Sr2Bi2ZnTi3O12 in Cm; DFT-r2SCAN; G 36 GPa; elastic modulus 92 GPa
CdZnMn2O4 in I-4; r2SCAN+U; largest local moment 4.03 μB; μ0M 0.00 T; energy of the lowest non-ferromagnetic order relative to the ferromagnetic state -79 meV per magnetic atom
Ca3Sc4O8 in R-3m; DFT-r2SCAN; minimum plasma energy over polarizations 3.53 eV; ωp,mid/ωp,max (principal values) 1; solar absorptance of a flat surface 52 %; visible light transmittance of a film 10 nm thick 95 %; LSPR quality factor −ε′/ε″ (λ = 633 nm) 0.55; R at 633 nm 34 %
BaS8 in C2; DFT-r2SCAN; calculated direct band gap 2.26 eV
Fe3GaTe2 in P63/mmc; DFT-PBEsol; theoretical density 7.33 g/cm³; E_compound − E_competing phases 48 meV/atom; D(EF) 0.42 per eV per atom
BaZn13 in Fm-3c; DFT-r2SCAN; formation energy -0.22 eV atom⁻¹
GaSe in I4/mcm, (321) surface; DFT-r2SCAN (remark: perhaps lowered by a distortion); specific surface energy 0.15 J/m^2
4H-ZnS in P63mc; DFT-r2SCAN; theoretical density 4.13 g/cm³; E_compound − E_competing phases -599 meV/atom; cohesive energy (E_coh) 3.18 eV atom⁻¹ [observed: ZnS (phase not stated): cohesive energy = 143.4 kcal/mol; ZnS (wurtzite 2H, P63mc): density = 4.084 g/cm³ (X-ray density)]